Calculated properties

With r2SCAN+rVV10, we obtain for ZrNi2Si2(100) surface in I4/mmm, No. 139 (d_slab = 5.6 Å) a workfunction of 4.63 eV. With GW (G0W0@PBE), we obtain for the (001) surface of TlCl in Fm-3m (12.7 Å film) a theoretical minimum direct band gap of 4.944 eV. When bulk TlCl (CsCl structure, Pm-3m) is measured, the smallest direct gap is 3.41 eV (4.2 K, X6+ to X6-). Calculations on Cu2GeS3(010) surface in Fdd2, No. 43 (d_slab = 11.2 Å) with HSE12s yield an ionization potential (IP) of 5.92 eV. Calculations on Zn3Al in I4/mmm, No. 139 with DFT (PBEsol) yield an electronic density of states near the Fermi level (within about 0.4 eV) of 0.296 states/eV per atom.